Calculated properties

1. tantalum silver sulfide (TaAgS₂) (P6₃/mmc, hexagonal): SevenNet-l3i5 (machine-learned potential) formation energy -0.78 eV/atom
2. lead diselenide (PbSe₂) (Pa3̄, cubic): r2SCAN theoretical Eg 0.63 eV